1. hexagonal LiI (space group No. 194): r2SCAN+rVV10 average Bader volume of Li 4.1 Å3, average Bader volume of I 48.7 Å3
2. tetragonal Zn2IrMgSr (space group No. 123): r2SCAN average Bader volume of Sr 22.0 Å3, average Bader volume of Mg 10.0 Å3, average Bader volume of Ir 38.6 Å3, average Bader volume of Zn 22.6 Å3
3. TlHgVO5 (space group C2/c): r2SCAN average Bader volume of Tl 15.4 Å3, average Bader volume of Hg 20.4 Å3, average Bader volume of V 7.6 Å3, average Bader volume of O 15.0 Å3
4. orthorhombic Zn2IrBa3 (space group No. 62): r2SCAN average Bader volume of Ba 34.7 Å3, average Bader volume of Ir 32.8 Å3, average Bader volume of Zn 34.1 Å3
5. rhombohedral OsCu2K2O6 (space group No. 166): r2SCAN+U average Bader volume of K 18.1 Å3, average Bader volume of Cu 13.1 Å3, average Bader volume of Os 9.1 Å3, average Bader volume of O 13.7 Å3
6. C2H7N11 (space group P-1): r2SCAN+rVV10 average Bader volume of C 4.7 Å3, average Bader volume of H 3.0 Å3, average Bader volume of N 14.3 Å3
7. rhombohedral ordered CaGa0.5Al1.5 (space group No. 166): r2SCAN average Bader volume of Ca 14.5 Å3, average Bader volume of Ga 27.7 Å3, average Bader volume of Al 22.8 Å3
8. cubic Co4Y3Si4 (space group No. 217): r2SCAN average Bader volume of Y 15.3 Å3, average Bader volume of Co 14.5 Å3, average Bader volume of Si 18.4 Å3
9. tetragonal V2GaO6 (space group No. 102): r2SCAN+U average Bader volume of Ga 6.8 Å3, average Bader volume of V 6.5 Å3, average Bader volume of O 11.4 Å3
10. trigonal NiLiCs2I6 (space group No. 164): r2SCAN+U+rVV10 average Bader volume of Cs 39.0 Å3, average Bader volume of Li 3.9 Å3, average Bader volume of Ni 12.4 Å3, average Bader volume of I 46.1 Å3
11. La3Rh8Bi (space group R3m): r2SCAN average Bader volume of La 19.3 Å3, average Bader volume of Rh 17.9 Å3, average Bader volume of Bi 21.8 Å3
12. monoclinic CoLaBaO4 (space group No. 8): r2SCAN+U average Bader volume of Ba 21.3 Å3, average Bader volume of La 18.5 Å3, average Bader volume of Co 7.8 Å3, average Bader volume of O 12.7 Å3
13. orthorhombic C8H18ClLiN2O4 (space group No. 43): r2SCAN+rVV10 average Bader volume of Li 2.9 Å3, average Bader volume of C 8.2 Å3, average Bader volume of O 17.7 Å3, average Bader volume of N 8.7 Å3, average Bader volume of H 5.8 Å3, average Bader volume of Cl 37.0 Å3
14. orthorhombic NiCoB2 (space group No. 38): r2SCAN average Bader volume of Co 8.8 Å3, average Bader volume of Ni 8.9 Å3, average Bader volume of B 6.8 Å3
15. monoclinic C14H9ClN2O2 (space group No. 4): r2SCAN+rVV10 average Bader volume of C 9.9 Å3, average Bader volume of H 6.0 Å3, average Bader volume of O 15.6 Å3, average Bader volume of N 15.2 Å3, average Bader volume of Cl 29.4 Å3
16. orthorhombic Pr4C2Cl5 (space group No. 71): r2SCAN average Bader volume of Pr 21.3 Å3, average Bader volume of C 15.4 Å3, average Bader volume of Cl 30.1 Å3